DFT results

formula & system & functional & remark & 2p binding-energy shift of V with respect to vanadium (V) on a Si site, q = +1 [eV] & initial-state component of the V 2p binding-energy shift, referenced to vanadium (V, not a vacancy) on the Si site, q = +1 [eV] & V 2p core-level shift, final-state (screening) term, relative to vanadium (V) on the Si sublattice in the +1 charge state [eV] \\
\hline
4H-silicon carbide & interstitial F atom neighboring vanadium on the Si site, 4H polytype, charge 0, on the Si site with 4 C at 1.89 to 1.90 Å, atom: V with 1 F at 1.90 Å and 4 C at 1.94 to 1.99 Å, part of the defect & r²SCAN ΔSCF & such values missed their lab check, which had only other elements & -0.30 & -0.22 & -0.08 \\